Calculated properties

Q: What does r2SCAN give for NbSbO4 (Pnna)?
A: The density is 5.58 g/cm³, the energy above competing phases is -30 meV/atom and the cohesive energy is 5.69 eV/atom.
Measurements on NbSbO4 (stibiocolumbite, Pna21) find a density of 5.728 g/cm³ (calculated from X-ray cell).

Q: What does r2SCAN+rVV10 give for Ag16Cd7Mn2Sn7Te24S6I2 (Cm, no. 8)?
A: The density is 5.77 g/cm³, the energy above competing phases is 85 meV/atom and the cohesive energy is 2.95 eV/atom.

Q: What does r2SCAN+rVV10 give for LiGdHg2Cd12S16 (Cm, no. 8)?
A: The density is 5.02 g/cm³, the energy above competing phases is 49 meV/atom and the cohesive energy is 3.09 eV/atom.

Task: estimate the r2SCAN result for V4WSi3 (I4/mcm, no. 140).
Answer: density 7.37 g/cm³, energy above competing phases 34 meV/atom, cohesive energy 5.60 eV/atom and states at Fermi level 0.55 per eV per atom

Task: estimate the r2SCAN result for BaMg2Bi2 (P-3m1, no. 164).
Answer: density 5.85 g/cm³, energy above competing phases -101 meV/atom and cohesive energy 2.80 eV/atom
As measured, BaMg2Bi2 (P-3m1) has a density of 5.95 g/cm³ (Al2CaSi2 type, X-ray density).

Task: estimate the r2SCAN result for TmYBi2 (P-3m1).
Answer: density 8.85 g/cm³, energy above competing phases 47 meV/atom and states at Fermi level 0.12 per eV per atom

Task: estimate the r2SCAN+rVV10 result for GeSi2 (C2221, no. 20).
Answer: density 3.17 g/cm³, energy above competing phases 82 meV/atom and cohesive energy 4.48 eV/atom

Task: estimate the r2SCAN+rVV10 result for In31MoSe40S8 (P1, no. 1).
Answer: density 5.87 g/cm³ and energy above competing phases 78 meV/atom

Task: estimate the r2SCAN+rVV10 result for CdPd2Te6 (C2/m).
Answer: density 7.76 g/cm³, energy above competing phases 59 meV/atom, cohesive energy 3.09 eV/atom and states at Fermi level 0.38 per eV per atom

Q: What does r2SCAN give for Ho3Ni6Ga2 (Im-3m)?
A: The density is 9.64 g/cm³, the energy above competing phases is -19 meV/atom and the states at Fermi level is 0.61 per eV per atom.

Q: What does r2SCAN give for Cs3Ta2As4O12Cl (P21/m)?
A: The density is 4.73 g/cm³, the energy above competing phases is 24 meV/atom and the cohesive energy is 5.03 eV/atom.

Q: What does r2SCAN+U give for TiVO4 (C2/m, no. 12)?
A: The density is 3.84 g/cm³ and the energy above competing phases is 5 meV/atom.

Q: What does r2SCAN give for Ga2SbP (I-42d)?
A: The density is 5.03 g/cm³, the energy above competing phases is 37 meV/atom and the cohesive energy is 3.24 eV/atom.

Task: estimate the r2SCAN+rVV10 result for KSbTe (P21/m, no. 11).
Answer: density 4.22 g/cm³, energy above competing phases 72 meV/atom and cohesive energy 2.71 eV/atom

Task: estimate the r2SCAN result for Ti4Hg2C2N (P-3m1, no. 164).
Answer: density 8.81 g/cm³, energy above competing phases 33 meV/atom, cohesive energy 5.37 eV/atom and states at Fermi level 0.44 per eV per atom

Q: What does r2SCAN give for ordered In0.5Ga0.5N (I-42d, no. 122)?
A: The density is 6.62 g/cm³, the energy above competing phases is 33 meV/atom and the cohesive energy is 4.05 eV/atom.

Q: What does r2SCAN+rVV10 give for Sc5SiSe5 (C2/m)?
A: The density is 4.50 g/cm³, the energy above competing phases is 3 meV/atom, the cohesive energy is 5.35 eV/atom and the states at Fermi level is 0.22 per eV per atom.

Task: estimate the r2SCAN result for TiV2C2 (R-3m, no. 166).
Answer: density 5.46 g/cm³, energy above competing phases 8 meV/atom, cohesive energy 6.59 eV/atom and states at Fermi level 0.29 per eV per atom

Q: What does r2SCAN give for Pt2GaGe (P21, no. 4)?
A: The density is 14.13 g/cm³, the energy above competing phases is 193 meV/atom, the cohesive energy is 4.95 eV/atom and the states at Fermi level is 0.30 per eV per atom.

Task: estimate the r2SCAN+rVV10 result for Ba2NdAlO5 (P21, no. 4).
Answer: density 5.89 g/cm³ and energy above competing phases 13 meV/atom

Task: estimate the r2SCAN result for Ca3YbLu2Nb2O12 (P1, no. 1).
Answer: density 6.64 g/cm³, energy above competing phases 14 meV/atom and cohesive energy 6.60 eV/atom

Task: estimate the r2SCAN+rVV10 result for Ni22Ge7S4 (Amm2, no. 38).
Answer: density 7.57 g/cm³, energy above competing phases 47 meV/atom, cohesive energy 4.79 eV/atom and states at Fermi level 0.41 per eV per atom

Q: What does r2SCAN give for NiCuH (P4/mmm, no. 123)?
A: The density is 8.51 g/cm³, the energy above competing phases is 8 meV/atom, the cohesive energy is 3.63 eV/atom and the states at Fermi level is 0.23 per eV per atom.

Q: What does r2SCAN give for CuP (Pbca, no. 61)?
A: The density is 5.47 g/cm³, the energy above competing phases is 67 meV/atom, the cohesive energy is 3.72 eV/atom and the states at Fermi level is 0.19 per eV per atom.

Task: estimate the r2SCAN result for ScGa6 (P4/nbm).
Answer: density 6.12 g/cm³, energy above competing phases 49 meV/atom, cohesive energy 3.25 eV/atom and states at Fermi level 0.18 per eV per atom

Q: What does r2SCAN give for Ca2Zr3Ta4C8 (P-3m1)?
A: The density is 8.51 g/cm³, the energy above competing phases is 49 meV/atom, the cohesive energy is 7.38 eV/atom and the states at Fermi level is 0.25 per eV per atom.

Q: What does r2SCAN+U give for Sr3FeGaO6 (Cmmm, no. 65)?
A: The density is 5.32 g/cm³ and the energy above competing phases is 11 meV/atom.

Q: What does r2SCAN+rVV10 give for Na6Ag4Mg5Si5O20 (I-4, no. 82)?
A: The density is 3.83 g/cm³, the energy above competing phases is 37 meV/atom and the cohesive energy is 5.14 eV/atom.

Task: estimate the PBEsol result for CoNiGaGe2 (P3m1, no. 156).
Answer: density 8.11 g/cm³, energy above competing phases 66 meV/atom and states at Fermi level 0.37 per eV per atom

Task: estimate the r2SCAN result for ThHfPd6 (P63/mmc, no. 194).
Answer: density 12.70 g/cm³, energy above competing phases 34 meV/atom, cohesive energy 5.49 eV/atom and states at Fermi level 0.16 per eV per atom

Q: What does r2SCAN give for CoNiSi2 (R3, no. 146)?
A: The density is 6.70 g/cm³, the energy above competing phases is 33 meV/atom, the cohesive energy is 5.12 eV/atom and the states at Fermi level is 0.37 per eV per atom.

Q: What does r2SCAN give for Y13Hf16N30 (P-3m1, no. 164)?
A: The density is 9.75 g/cm³, the energy above competing phases is 25 meV/atom, the cohesive energy is 7.02 eV/atom and the states at Fermi level is 0.19 per eV per atom.